Simulation summary

We ran GGA-PBE on Mo$_2$WS$_6$ [Cm, no. 8] (remark: doubtful: it includes the strain energy of another functional's geometry) and found that its energy relative to the composition-weighted average of MoS$_2$ and WS$_2$ in their R3m forms is -2.496 meV per atom.